DFT results

Calculations on Li substituting for Zn (next to 3 Pd) in hexagonal Ba4PdCuZn2 (space group P-6m2) (1 of 8 replaced) with PBEsol yield a density of states within about 0.4 eV of the Fermi energy of 0.832 states/eV per atom.

Calculations on a neutral Te monovacancy (next to 2 Ca and 4 La) in orthorhombic CaLa3Te4 (space group Cmmm) (calculated in a cell of 32 atoms) with r2SCAN+D4+SOC yield a density of states within about 0.4 eV of the Fermi energy of 0.630 states/eV per atom.

With LDA, we obtain for Y3Au2Ga (space group P4/mmm) a density of states within about 0.4 eV of the Fermi energy of 0.694 states/eV per atom.

Calculations on Li substituting for Au in hexagonal BaAuCu (space group P-6m2) (1 of 8 replaced) with r²SCAN yield a density of states within about 0.4 eV of the Fermi energy of 0.412 states/eV per atom.

Calculations on Ta substituting for Nb (site 1 of 2) in rhombohedral Nb3CN2 (space group R32) (1 of 24 replaced) with rev-vdW-DF2 yield a density of states within about 0.4 eV of the Fermi energy of 0.360 states/eV per atom.

With r²SCAN, we obtain for Hf substituting for Sc (14-fold site) in rhombohedral Sc4PtPd2Zn (space group R-3m) (1 of 16 replaced) a density of states within about 0.4 eV of the Fermi energy of 0.671 states/eV per atom.

With PBEsol, we obtain for a neutral Mn-on-Ga antisite in MnCoGa2 (space group I4/mmm) (32-atom cell) a density of states within about 0.4 eV of the Fermi energy of 0.735 states/eV per atom, a spin polarization near the Fermi level of 2.23 %, a total spin magnetic moment of the cell of 3.709 μB and a largest on-site spin moment of 2.722 μB.

Calculations on HfTiCr6C4N4 (space group P-1) with r2SCAN+rVV10 yield a density of states within about 0.4 eV of the Fermi energy of 0.488 states/eV per atom.

With TASK, we obtain for a neutral Sc monovacancy (next to 4 Hf and 8 Zr) in tetragonal Sc2HfZr4Ti (space group P4/mmm) (calculated in a cell of 32 atoms) a density of states within about 0.4 eV of the Fermi energy of 1.274 states/eV per atom.

With HSEsol, we obtain for Ag substituting for Si in ThSi2-type YSi2 (Ag doping level: 12.5%) a density of states within about 0.4 eV of the Fermi energy of 0.269 states/eV per atom.

With HSE06, we obtain for WCr2 (space group P63/mmc) a density of states within about 0.4 eV of the Fermi energy of 0.798 states/eV per atom.

Calculations on a neutral Mg-on-Zr antisite defect (12-fold site) in trigonal MgZr6Bi2 (space group P31m) (calculated in a cell of 27 atoms) with PBEsol yield a density of states within about 0.4 eV of the Fermi energy of 0.829 states/eV per atom.

With r2SCAN+SOC, we obtain for a neutral Ta interstitial in rhombohedral Ta2AlC (space group R3m) (calculated in a cell of 28 atoms) a density of states within about 0.4 eV of the Fermi energy of 0.334 states/eV per atom.

Calculations on orthorhombic La2Pt3GaSi4 (space group C222) with r2SCAN+D3(BJ)-ATM yield a density of states within about 0.4 eV of the Fermi energy of 0.312 states/eV per atom.

With GAM, we obtain for a neutral Rh monovacancy (site 1 of 4) in tetragonal MnFe2Rh9 (space group P4/mmm) (calculated in a cell of 48 atoms) (remark: not the ground state) a density of states within about 0.4 eV of the Fermi energy of 1.239 states/eV per atom, a spin polarization near the Fermi level of 8.02 % and a largest on-site spin moment of 3.860 μB.

Calculations on Sc substituting for Nb (7-fold site) in Nb5Te4 (space group I4/m) (1 in 15) with HSE06 yield a density of states within about 0.4 eV of the Fermi energy of 0.280 states/eV per atom.

With r2SCAN-L, we obtain for Ta substituting for Sr in tetragonal SrLaSi4 (space group I-4m2) (1 of 9 replaced) a density of states within about 0.4 eV of the Fermi energy of 0.359 states/eV per atom.

With PBEsol, we obtain for Zn2Ga3Al3 (space group C2/m) a density of states within about 0.4 eV of the Fermi energy of 0.344 states/eV per atom.

With r²SCAN, we obtain for Al substituting for Si (3-fold site) in Sc2FeSi2 (space group C2/m) (1 in 12) a density of states within about 0.4 eV of the Fermi energy of 0.598 states/eV per atom.

With PBEsol, we obtain for La2Pd3InGa4 (space group C222) a density of states within about 0.4 eV of the Fermi energy of 0.586 states/eV per atom.

Calculations on W substituting for Ga in Ti2GaC MAX phase (1 of 8 replaced) with optPBE-vdW yield a density of states within about 0.4 eV of the Fermi energy of 0.542 states/eV per atom.

With SG4, we obtain for Zn substituting for Ga in tetragonal LaCu2GaGe (space group I4mm) (1 of 5 replaced) a density of states within about 0.4 eV of the Fermi energy of 0.407 states/eV per atom.

With r2SCAN+rVV10, we obtain for a neutral Hf monovacancy in trigonal HfPtSe2Te2 (space group P-3m1) (calculated in a cell of 24 atoms) a density of states within about 0.4 eV of the Fermi energy of 0.373 states/eV per atom.

Calculations on triclinic WMo9Ge4Si2 (space group P1) with r²SCAN yield a density of states within about 0.4 eV of the Fermi energy of 0.602 states/eV per atom.

With r²SCAN, we obtain for La6GeAs3S2 (space group P-1) a density of states within about 0.4 eV of the Fermi energy of 0.257 states/eV per atom.

Calculations on Ga substituting for Si in tetragonal CoPdSi (space group P4/nmm) (1 of 8 replaced) with PBEsol yield a density of states within about 0.4 eV of the Fermi energy of 0.905 states/eV per atom and a largest on-site spin moment of 0.453 μB.

Calculations on vanadium substituting for Au in fluorite-type AuAl2 (1 of 8 replaced) with r2SCAN+rVV10 yield a density of states within about 0.4 eV of the Fermi energy of 0.379 states/eV per atom.

Calculations on trigonal Pd2CuIn (space group P3m1) with SOGGA yield a density of states within about 0.4 eV of the Fermi energy of 0.607 states/eV per atom.

With r2SCAN+SOC, we obtain for tetragonal Y4Ag (space group I4/m) a density of states within about 0.4 eV of the Fermi energy of 1.250 states/eV per atom.

Calculations on a neutral Pt monovacancy (3-fold site) in rhombohedral Pt2S3 (space group R-3m) (calculated in a cell of 40 atoms) with rVV10 yield a density of states within about 0.4 eV of the Fermi energy of 0.286 states/eV per atom.

With r²SCAN, we obtain for Ta substituting for Nb in NbW2Mo (space group Fm-3m) (25% Ta) a density of states within about 0.4 eV of the Fermi energy of 0.413 states/eV per atom.

With r2SCAN+rVV10, we obtain for tetragonal Mg2Rh5NiB2 (space group P4/mbm) a density of states within about 0.4 eV of the Fermi energy of 0.471 states/eV per atom, a spin polarization near the Fermi level of -21.38 % and a largest on-site spin moment of 0.981 μB.